r²SCAN run on Sc2Rh3Ga (P-3m1), neutral Rh vacancy (next to 3 Ga and 5 Sc), 36-atom cell finished: density of states within about 0.4 eV of the Fermi energy = 0.332 states/eV per atom
r²SCAN+SOC run on Al3NbTi2 (Cmmm) finished: density of states within about 0.4 eV of the Fermi energy = 0.630 states/eV per atom
optPBE-vdW run on BaCo2O5Y (P4/mmm), neutral Ba-site vacancy, cell size N_atoms = 36 finished: density of states within about 0.4 eV of the Fermi energy = 0.679 states/eV per atom, degree of spin polarisation around E_F = -40.06 %, total magnetic moment per cell = 9.559 μB, largest single-site spin moment (m_max) = 1.027 μB
r²SCAN run on Ir7Ni (Fm-3m), Mn on the Ir site (next to 12 Ir), sublattice concentration 1/28 finished: density of states within about 0.4 eV of the Fermi energy = 0.865 states/eV per atom, degree of spin polarisation around E_F = -7.29 %, total magnetic moment per cell = 14.01 μB, largest single-site spin moment (m_max) = 3.516 μB
HSE06 run on Cu4Ga2ScZr (P-6m2), neutral Sc-on-Ga antisite defect, cell size N_atoms = 32 finished: density of states within about 0.4 eV of the Fermi energy = 0.341 states/eV per atom
HISS run on AgCa2Ni3Sb4 (P-4m2), Pt on the Ag site, sublattice concentration 1/4 finished: density of states within about 0.4 eV of the Fermi energy = 0.338 states/eV per atom
HSE06 run on Ge2Ni9Sc (P4/mmm), Sn on the Ge site, sublattice concentration 1/8 finished: density of states within about 0.4 eV of the Fermi energy = 0.481 states/eV per atom
PBEsol run on Y6As2PTe3 (P-1), neutral P-on-As antisite, 36-atom cell finished: density of states within about 0.4 eV of the Fermi energy = 0.343 states/eV per atom
HSE06 run on Al2C4Ta5Zr (P-3m1), vanadium on the Ta site (site 3 of 3), sublattice concentration 1/20 finished: density of states within about 0.4 eV of the Fermi energy = 0.228 states/eV per atom
r²SCAN+rVV10 run on AsCoNb4 (P4/mcc), neutral As-on-Nb antisite defect, cell size N_atoms = 24 finished: density of states within about 0.4 eV of the Fermi energy = 0.731 states/eV per atom
rev-vdW-DF2 run on Ag3Ba2Bi4Y (P-4m2), neutral Bi-site vacancy (site 1 of 3), cell size N_atoms = 30 finished: density of states within about 0.4 eV of the Fermi energy = 0.446 states/eV per atom
PBEsol run on Te4Zr5 (I4/m), Ta on the Zr site (12-fold site), 6.67% Ta doping finished: density of states within about 0.4 eV of the Fermi energy = 0.582 states/eV per atom
r²SCAN+SOC run on AgInGa5 (P4/mmm), Mg substituting for Ag, 1 in 8 finished: density of states within about 0.4 eV of the Fermi energy = 0.349 states/eV per atom
HSE06 run on UCu2As2 (P-3m1), neutral As-on-Cu antisite, 30-atom cell finished: density of states within about 0.4 eV of the Fermi energy = 0.106 states/eV per atom, degree of spin polarisation around E_F = 41.84 %, total magnetic moment per cell = 12 μB, largest single-site spin moment (m_max) = 1.916 μB
BLYP run on Ga2Mg6Pt (P31m) finished: density of states within about 0.4 eV of the Fermi energy = 0.353 states/eV per atom
HSE06 run on TaW7 (P-4m2), neutral W vacancy (site 1 of 3), 32-atom cell finished: density of states within about 0.4 eV of the Fermi energy = 0.509 states/eV per atom
rVV10 run on ordered NbSe0.75S1.25 (Cm) finished: density of states within about 0.4 eV of the Fermi energy = 0.565 states/eV per atom, formation energy referenced to the P-3m1 phases of NbSe2 and NbS2 = -0.134 meV per atom
PBEsol run on AuGaPd2Sc4 (R-3m), Sn on the Ga site, sublattice concentration 1/4 finished: density of states within about 0.4 eV of the Fermi energy = 0.758 states/eV per atom
PBEsol run on CrMo5N8W2 (P3m1) finished: density of states within about 0.4 eV of the Fermi energy = 0.463 states/eV per atom
LDA run on ordered In0.75Ga0.25Bi (P-43m), Si on the Ga site, sublattice concentration 1/4 finished: density of states within about 0.4 eV of the Fermi energy = 0.471 states/eV per atom
r²SCAN+rVV10 run on MnSn2 (I4/mcm), Y substituting for Sn, 1 in 16 finished: density of states within about 0.4 eV of the Fermi energy = 0.579 states/eV per atom, degree of spin polarisation around E_F = -30.70 %, total magnetic moment per cell = 27 μB, largest single-site spin moment (m_max) = 3.751 μB
HSE06 run on Pd4Te5S3 (P3m1), neutral Pd vacancy (site 4 of 4), 36-atom cell finished: density of states within about 0.4 eV of the Fermi energy = 0.384 states/eV per atom
SCAN run on Bi3GePd4Sr2 (P-4m2) finished: density of states within about 0.4 eV of the Fermi energy = 0.481 states/eV per atom
HSE12s run on 9R-BaRuO3 (R-3m), In substituting for Ru (site 1 of 2), 1 in 6 finished: density of states within about 0.4 eV of the Fermi energy = 0.301 states/eV per atom